{"compound": "a shorted capacitor of polar (Pca21) HfO2 (001) between Ta-ended TaC(111) electrodes", "system": "8 cation planes thick, rock-salt TaC strained to fit the film, abrupt single-domain model, polarization counted from cubic fluorite", "method": "RPBE on r²SCAN+rVV10 geometries", "remark": "the same calculation in r2SCAN+rVV10 missed its lab check; includes any change in the interface's bonding", "ΔΦB for electrons (P away from electrode − P toward electrode) [eV]": -0.60}
{"compound": "short-circuited CoSi2/o-ZrO2/CoSi2 heterostructure (polar Pca2_1 phase, Si-terminated electrodes, all layers (111)-oriented)", "system": "film thickness 6 cation planes, fluorite-structured CoSi2 strained in-plane to match the film, atomically sharp interfaces, single-domain state, P measured from cubic fluorite", "method": "LDA on r²SCAN+rVV10 geometries", "remark": "the same calculation in r2SCAN+rVV10 missed its lab check; includes any change in the interface's bonding", "ΔΦB for electrons (P away from electrode − P toward electrode) [eV]": -0.11}
{"compound": "wurtzite-phase Al0.67Sc0.33N (0001) layer between two grounded B-terminated ZrB2 (0001) contacts", "system": "monodomain layer 8 cation planes thick, lower-fraction cation ordered into zigzag chains, abrupt junctions, ZrB2 (AlB2 prototype) strained to be commensurate with the layer", "method": "r²SCAN+rVV10", "remark": "this method missed its lab check; includes any change in the interface's bonding", "ΔΦB for electrons (P away from electrode − P toward electrode) [eV]": -1.10, "change in electron Schottky barrier height on polarization reversal, scaled to a thick film (P away from minus toward the electrode) [eV]": -1.01, "effective screening length of the metal–ferroelectric interface [angstrom]": -0.042}
{"compound": "wurtzite-type AlN(0001) capacitor with Ti-terminated TiN(111) electrodes at zero bias", "system": "6-cation-layer monodomain film, abrupt interfaces, NaCl-type TiN strained to match", "method": "RPBE on r²SCAN+rVV10 geometries", "remark": "the same calculation in r2SCAN+rVV10 missed its lab check; the film is so thin that its interfaces distort its middle; sensitive to spin; includes any change in the interface's bonding", "ΔΦB for electrons (P away from electrode − P toward electrode) [eV]": -0.27}
{"compound": "ferroelectric t-PbTiO3(001) (P4mm) between (001)-oriented rhodium plates with no voltage across them", "system": "17 cation planes thick, ending in TiO2, fcc Rh strained to fit the film, abrupt single-domain model", "method": "PBEsol on r²SCAN+rVV10 geometries", "remark": "the same calculation in r2SCAN+rVV10 missed its lab check; carriers spilled into the film in r2SCAN+rVV10, so barriers and fields reflect a pinned band edge, not the interface; includes any change in the interface's bonding", "ΔΦB for electrons (P away from electrode − P toward electrode) [eV]": 0.83}
{"compound": "wurtzite-type AlN(0001) capacitor with Co-terminated CoSi2(001) electrodes at zero bias", "system": "monodomain film of 8 cation layers, CoSi2 in the fluorite structure strained to match it, abrupt interfaces", "method": "PBEsol with a finer k-mesh on r²SCAN+rVV10 geometries", "remark": "the same calculation in r2SCAN+rVV10 missed its lab check; an electrode reconstructed; includes any change in the interface's bonding", "ΔΦB for electrons (P away from electrode − P toward electrode) [eV]": 1.27}
{"compound": "short-circuited W(110)/Hf0.5Zr0.5O2(001)/W(110) capacitor with a polar Pca2_1 film", "system": "8 cation planes thick, ordered alloy, bcc W strained to fit the film, abrupt single-domain model, polarization counted from cubic fluorite, with 1/2 O removed and 1/2 N added for each outermost cation at its top interface, at the top electrode", "method": "PBEsol on r²SCAN+rVV10 geometries", "remark": "the same calculation in r2SCAN+rVV10 missed its lab check; includes any change in the interface's bonding", "ΔΦB for electrons (P away from electrode − P toward electrode) [eV]": 0.42}
{"compound": "ferroelectric t-BaTiO3(001) (P4mm) between (001)-oriented chromium plates with no voltage across them", "system": "abrupt interfaces, bcc Cr metal strained to match a single-domain, TiO2-terminated film of 17 cation planes", "method": "RPBE on r²SCAN+rVV10 geometries", "remark": "the same calculation in r2SCAN+rVV10 missed its lab check; sensitive to spin; carriers spilled into the film in r2SCAN+rVV10, so barriers and fields reflect a pinned band edge, not the interface; includes any change in the interface's bonding", "ΔΦB for electrons (P away from electrode − P toward electrode) [eV]": 0.60}